Computed values

| formula | space group | case | functional | remark | result |
|---|---|---|---|---|---|
| TiCa₂GeO₆ | #87 | - | GW (G0W0@PBEsol) | - | strong optical absorption onset E_onset at 10 μm⁻¹ 5.575 eV; reflectance (589 nm) 11.90 %; refractive index at a wavelength of 589 nm 2.053; extinction coefficient at 589 nm 0.000; refractive index at a wavelength of 193 nm 2.114; extinction coefficient at 193 nm 1.306 |
| Fe₂MoCrAs₄ | #6 | - | vdW-DF2 | doubtful: it includes the strain energy of another functional's geometry | heat of formation 0.07 eV per atom |
| SnAg₂S₂Te | #36 | uniaxial strain ε = +1.5% along [100] | PBEsol | - | cell volume per atom 26.3 Å³/atom |
| SnPtCoU₂ | #26 | - | PBEsol | - | cell volume per atom 19.1 Å³/atom |